formula  space group  case  method  theoretical band gap [eV]
TaSi₂C₃(110) surface  Cmc2₁, orthorhombic  4.9 Å film  HSE  0.00
Zr₃Cr₂N₅(100) surface  C2/m, monoclinic  13.1 Å film  HSE12s  0.00